Calculated properties

According to r2SCAN, Ti<sub>Hf</sub> in a sheet of hafnium disulfide (25% Ti) has an electron affinity of 5.51 eV.
At the r2SCAN level, Ti<sub>3</sub>PdAl<sub>2</sub> [Cmmm, no. 65] shows a density of states within about 0.2 eV of the Fermi level of 0.863 states/eV per atom.
At the HSE06 level, Rb4Cu3AuO8 [Cm] shows a density of 4.359 g/cm³, a mean distance to the nearest neighbour of 2.076 Å, a lattice constant a of 9.738 Å, a lattice constant b of 11.15 Å, a lattice constant c of 6.493 Å and a β of the conventional cell of 112.0 °.
At the r2SCAN level, a neutral O interstitial in Nb2Rh3Ni3 [Pmmm] (32-atom cell) shows a density of states within about 0.4 eV of the Fermi level of 0.601 states/eV per atom.